| formula | space group | theory | formation energy per atom [eV/atom] |
|---|---|---|---|
| Y₅Rh₃ | P1̄, no. 2 | DFT (r2SCAN) | -0.7 |
| C₆H₄Cu₂N₄S₂ | P2₁/c, no. 14 | r2SCAN+rVV10 | 0.1 |
| Sc₆IrCu₅ | Cmmm, no. 65 | DFT (r2SCAN) | -0.4 |
| HfMoGa₂ | Pnma, no. 62 | DFT (r2SCAN) | -0.4 |